KGaP4O12 (space group C2/m) / DFT-r2SCAN / 3p orbital population per P atom (occupied states): 1.1 / centre of gravity of the occupied P 3p states with respect to the top of the valence band: -5.98 eV / 2p orbital population per O atom (occupied states): 5.0 / centre of gravity of the occupied O 2p states with respect to the top of the valence band: -3.20 eV